Simulation summary

Calculations on Zr₂WPt (P4/mmm) with r²SCAN yield a free-carrier plasma energy without interband screening of 4.79 eV, a smallest principal Drude plasma energy ħω_p of 4.14 eV, a lowest plasmon energy of 12.78 eV, a solar absorptivity of the opaque material of 39 %, a visible light transmittance of a 10 nm film of 14 % and a width of the hyperbolic frequency range of 0.00 eV. With r²SCAN, we obtain for SrYPt2 (Pmn21) a free-carrier plasma energy without interband screening of 3.24 eV, a smallest principal Drude plasma energy ħω_p of 3.04 eV, a lowest plasmon energy of 10.52 eV, a solar absorptivity of the opaque material of 50 %, a visible light transmittance of a 10 nm film of 31 % and a width of the hyperbolic frequency range of 0.00 eV. Calculations on YFe₅ (F-43m) with r²SCAN yield a free-carrier plasma energy without interband screening of 3.31 eV, a lowest plasmon energy of 8.79 eV, a −ε_1/ε_2 at 633 nm of 0.23, a solar absorptivity of the opaque material of 38 %, a visible light transmittance of a 10 nm film of 19 % and an absorptive part ε_2 of the interband dielectric function averaged from 800 to 2500 nm of 41. With r²SCAN, we obtain for MgFe₄Rh₅ (P4/mmm) a free-carrier plasma energy without interband screening of 4.68 eV, a smallest principal Drude plasma energy ħω_p of 3.52 eV, a solar absorptivity of the opaque material of 41 %, a visible light transmittance of a 10 nm film of 14 %, a width of the hyperbolic frequency range of 0.00 eV and an absorptive part ε_2 of the interband dielectric function averaged from 800 to 2500 nm of 24. With r²SCAN, we obtain for Mg₄NiPt₅ (P4/mmm) a free-carrier plasma energy without interband screening of 6.13 eV, a smallest principal Drude plasma energy ħω_p of 5.55 eV, a −ε_1/ε_2 at 633 nm of 0.50, a solar absorptivity of the opaque material of 33 %, a visible light transmittance of a 10 nm film of 26 % and a width of the hyperbolic frequency range of 0.00 eV. Calculations on Mg₃ZnBi (P2₁/m) with r²SCAN yield a free-carrier plasma energy without interband screening of 4.15 eV, a smallest principal Drude plasma energy ħω_p of 3.46 eV, a lowest plasmon energy of 12.48 eV, a −ε_1/ε_2 at 633 nm of 0.09, a solar absorptivity of the opaque material of 38 % and a visible light transmittance of a 10 nm film of 15 %. Calculations on Mn₂TaAl (Fm-3m) with r²SCAN yield a free-carrier plasma energy without interband screening of 3.93 eV, a lowest plasmon energy of 19.44 eV, a solar absorptivity of the opaque material of 45 %, a visible light transmittance of a 10 nm film of 28 % and an absorptive part ε_2 of the interband dielectric function averaged from 800 to 2500 nm of 35. With r²SCAN, we obtain for Sc₆AlP₂Se₃ (C2/m) a free-carrier plasma energy without interband screening of 3.04 eV, a smallest principal Drude plasma energy ħω_p of 2.63 eV, a lowest plasmon energy of 17.70 eV, a solar absorptivity of the opaque material of 56 %, a visible light transmittance of a 10 nm film of 47 % and a width of the hyperbolic frequency range of 0.00 eV.